DFT results

HSE06 run on amorphous Ga-Zn oxide (Ga:Zn = 1:2), O vacancy holding one H (charge 0; as H on metal; the missing O was bonded to 1 Ga and 2 Zn; nearest metals Zn at 1.7 Å, Ga at 1.9 Å, Zn at 2.3 Å, Zn at 3.2 Å and Zn at 3.4 Å) (remark: not checked against measurements; a learned potential made the glass; it may ionize in a larger cell) finished: energy relative to the average of the states with one more and one fewer electron (positive means this form is never stable) = 0.80 eV
HSE06 run on amorphous Ga-Zn oxide (Ga:Zn = 2:1), O vacancy holding one H (charge 0; as H on metal; the missing O was bonded to 2 Ga and 1 Zn; nearest metals Ga at 1.7 Å, Ga at 1.9 Å, Zn at 2.0 Å, Zn at 3.1 Å and Ga at 3.3 Å) (remark: not checked against measurements; a learned potential made the glass; it may ionize in a larger cell) finished: energy relative to the average of the states with one more and one fewer electron (positive means this form is never stable) = 0.31 eV